## MgZnO2 (space group Pmc21), Er on Zn's site, an ordered alloy
DFT-HSE06 results
minimum Er–O interatomic distance in charge state +1: 2.11 Å
erbium displacement from the lattice site in the +1 charge state: 0.11 Å

## YAG (yttrium aluminium garnet), Er-for-Al substitution, Wyckoff 16a site, 6-fold coordinated by O, mean neighbour distance 1.92 Å
DFT-r2SCAN results
minimum Er–O interatomic distance in charge state 0: 2.17 Å
erbium displacement from the lattice site in the 0 charge state: 0.00 Å